[r2SCAN] NiCu (C2/m): volume = 11 Å³ per atom
[r2SCAN] GaIn3La2Zn4 (P-4m2): states at the Fermi level = 0.30 per eV per atom